Q: What does r2SCAN give for an N vacancy near the interface of HfO2 on GaN(0001) (0.9 Å into the GaN from interface 2, the N face, (000-1), of GaN against HfO2, at a site bonded to 3 Ga + 1 Hf, Fermi level at the VBM of GaN, against N2 molecules) (remark: one site in one model; the defect moves or rebonds away from this site; includes a wider rearrangement of the stack; not checked against measurements)?
A: The formation energy (charge +3) is -3.34 eV and the formation energy (charge +2) is -0.90 eV.

Task: estimate the HSE06 result for O interstitial near the HfO2–Si(001) interface (6.5 Å into the amorphous HfO2 from interface 1, the upper (001) face of Si against HfO2, bonded to 3 Hf + 1 O at charge 0, bonded to 3 Hf at charge -2, Fermi level at the VBM of Si, against O2 molecules) (remark: one site in one model; not checked against measurements).
Answer: formation energy (charge 0) 1.20 eV

Task: estimate the r²SCAN+rVV10//rev-vdW-DF2 result for cyclopentadienyl adsorbed on Rh(100) (remark: the same calculation in rev-vdW-DF2 missed its lab check).
Answer: formation energy (against CH4(g) and H2(g)) 3.55 eV

Task: estimate the r²SCAN+rVV10//rev-vdW-DF2 result for CHOH adsorbed on Ru(10-15) precovered with 2.4 Me-amd per nm² (1.69 nm² cell, Me-amd: N,N'-dimethylacetamidinate) (remark: the same calculation in rev-vdW-DF2 missed its lab check on clean surfaces).
Answer: formation energy (against CH4(g), H2O(g) and H2(g)) 0.99 eV

Q: What does r2SCAN give for O_i near the amorphous SiO2/amorphous InGaZnO4 interface, model 2 (1.1 Å into the amorphous SiO2 from interface 2, bonded to 1 In + 1 O at charge +1, bonded to 3 In at charge -2, Fermi level at the VBM of amorphous InGaZnO4, against O2 molecules) (remark: one site in one model; its depth differs with its charge; not checked against measurements)?
A: The formation energy (charge +1) is 0.88 eV.

Q: What does RPBE//rev-vdW-DF2 give for CH3CH(CH3)NC(CH3)N adsorbed on Al/Ni-terminated NiAl(110) precovered with 12.8 Al per nm² (0.94 nm² cell) (remark: the same calculation in rev-vdW-DF2 missed its lab check on clean surfaces; the surface itself rearranges)?
A: The formation energy (against CH4(g), NH3(g) and H2(g)) is 4.61 eV and the change in adsorption energy from the clean surface (positive if weaker) is -1.17 eV.

Q: What does rev-vdW-DF2 give for adsorbed C atom on the Si-terminated (10-12) surface of NbSi2 carrying 13.7 preadsorbed Si per nm² (1.53 nm² cell) (remark: this method missed its lab check on clean surfaces; the layer has a lower arrangement that the search missed)?
A: The formation energy (against CH4(g) and H2(g)) is 1.63 eV and the change in adsorption energy from the clean surface (positive if weaker) is -0.14 eV.

Q: What does r2SCAN give for Sn on Si's site near the interface of SiO2 on the polar faces of 4H-SiC (1.2 Å into the amorphous SiO2 from interface 2, the C face, (000-1), of 4H-SiC against SiO2, at a site bonded to 1 C + 3 O, Fermi level at the VBM of 4H-SiC, against grey Sn and Si) (remark: one site in one model; not checked against measurements)?
A: The formation energy (charge 0) is 5.33 eV.